Calculations on Ni2InSnO6 [R3] with r2SCAN+U yield a n(Ni 3d) per atom summed over filled states of 8.1, an occupied Ni 3d band center relative to the Fermi level of -3.29 eV, a n(In 5s) per atom summed over filled states of 0.5, an occupied In 5s band center relative to the Fermi level of -5.56 eV, a n(In 5p) per atom summed over filled states of 0.7 and an occupied In 5p band center relative to the Fermi level of -4.20 eV. With r2SCAN meta-GGA, we obtain for TbCoSi [Pnma] a n(Tb 5d) per atom summed over filled states of 2.4, an occupied Tb 5d band center relative to the Fermi level of -2.54 eV, a n(Co 3d) per atom summed over filled states of 7.9, an occupied Co 3d band center relative to the Fermi level of -1.92 eV, a n(Si 3p) per atom summed over filled states of 3.0 and an occupied Si 3p band center relative to the Fermi level of -3.00 eV. With r2SCAN meta-GGA, we obtain for PdBe12 [I4/mmm] a n(Pd 4d) per atom summed over filled states of 9.0 and an occupied Pd 4d band center relative to the Fermi level of -4.65 eV. Calculations on Cs2ZnFe3F12 [C2/m] with r2SCAN+U yield a n(Cs 5p) per atom summed over filled states of 6.0, a normalized first moment of the occupied Cs 5p projected density of states about the VBM of -8.25 eV, a n(Zn 3d) per atom summed over filled states of 10, a normalized first moment of the occupied Zn 3d projected density of states about the VBM of -5.36 eV, a n(Fe 3d) per atom summed over filled states of 5.7 and a normalized first moment of the occupied Fe 3d projected density of states about the VBM of -6.47 eV.